Calculated properties

| formula | symmetry | case | method | remark | top zone-centre optical mode [cm-1] |
|---|---|---|---|---|---|
| InWO4 | #65 | +3% biaxial strain in (001), no Poisson relaxation | hybrid DFT (HSE06) | without LO-TO splitting | 747 |